First-principles data

Compound	Space group	System	Functional	Remark	Onsite force constant Φii of the phosphorus atom along any direction [eV/Å²]
ZnTe	F4̄3m	P(Zn), charge +1	HSE06 hybrid DFT	from a small supercell, whose images affect the defect strongly	6.1